bare Cu(111), reaction RuO4 → RuO4* (between the inhibitors) at a full inhibitor layer of octylphosphonic acid (bound by OctPO3H2 → PC8H18O3* + ½ H2; 5.4 per nm²), less one molecule per cell,, 1.48 nm² cell
functional: optB88-vdW//r2SCAN+rVV10
remark: not checked against measurements; the inhibitors move aside, over an unknown barrier; the reference layer relaxed to a lower form; the top may be a constrained point on the way into the layer
transition-state energy referenced to the reactants at infinite separation: -0.15 eV
activation barrier from the adsorbed state: 0.43 eV

bare TiN(100) slab, reaction MoCl5 → MoCl5* (between the inhibitors) at a full inhibitor layer of benzenethiol (bound by PhSH → C6H5S* + ½ H2; 2.8 per nm²), 1.78 nm² supercell, gas pressure 10 Pa
functional: transition-state theory on r2SCAN+rVV10
remark: not checked against measurements; a lower path may exist; from a constrained structure, not a true saddle; the inhibitors move aside, over an unknown barrier; the top may be a constrained point on the way into the layer; with estimated vibrations
log10(A / s⁻¹) for the reaction from the adsorbed state at 400 °C: 14.6
lg(k/s⁻¹) for the reaction starting from the adsorbed state, 400 °C: -3.6

clean Ru(0001), reaction Ta(NtBu)(NMe2)3 → C10H26N4Ta* + H* (by C-H scission; Ta(NtBu)(NMe2)3 = (tert-butylimido)tris(dimethylamido)tantalum) at a full inhibitor layer of butanethiol (bound by BuSH → C4H9S* + ½ H2; 5.7 per nm²), less one molecule per cell,, 1.57 nm² supercell, gas pressure 10 Pa
functional: transition-state theory on optB88-vdW//r2SCAN+rVV10
remark: not checked against measurements; an unconfirmed saddle; with estimated vibrations
Arrhenius activation energy E_a with the adsorbed state as initial state, T = 250 °C: 2.24 eV
lg(k/s⁻¹) for the reaction starting from the adsorbed state, 250 °C: -12.8
log10 of the reverse rate constant in s⁻¹ at 250 °C: 8.6
log10 of the reaction probability at 250 °C: -23.7

bare amorphous HfO2, reaction RuCp2 → Ru(C5H5)* + C5H5* (RuCp2 = bis(cyclopentadienyl)ruthenium), 1.19 nm² cell
functional: rev-vdW-DF2//r2SCAN+rVV10
remark: r2SCAN+rVV10 missed its lab check on barriers; an approximate top, which may be no true saddle; one patch of a glass that a learned potential made
activation barrier from the adsorbed state: 1.87 eV
transition-state energy referenced to the reactants at infinite separation: 0.91 eV